{"compound": "cubic gallium antimonide", "system": "Ga_Sb, charge -2, atom: Sb with 4 Ga at 2.64 to 2.69 Å, 4.3 Å from the defect", "method": "HSE06 ΔSCF on r²SCAN geometries", "remark": "such values missed their lab check, which had only other elements; one k-point can split like atoms by about 0.3 eV", "ΔEB(Sb 3d) relative to the perfect crystal [eV]": -0.46}